r²SCAN predicts that Zn3CdIn2P2N8 (P1) has a ΔH_f of -0.4 eV per atom. revTPSS gives Sr2FeNbO6 (Fm-3m) (remark: not the ground state) a ΔH_f of -2.5 eV per atom. DFT-LDA predicts that Cd4SnS5 (I4/mmm) has a ΔH_f of -0.6 eV per atom. PET-OMAD-S (machine-learned potential) gives La2GeSi (Amm2) a ΔH_f of -0.8 eV per atom. HSE predicts that AsSAt (P2_1/m) has a ΔH_f of -0.3 eV per atom. mBEEF predicts that YCo2SiP (I4mm) has a ΔH_f of -0.9 eV per atom. r²SCAN gives RuNiIr (I4mm) a ΔH_f of 0.1 eV per atom. r²SCAN predicts that MnCo7 (P4/mmm) (remark: doubtful) has a ΔH_f of 0.0 eV per atom.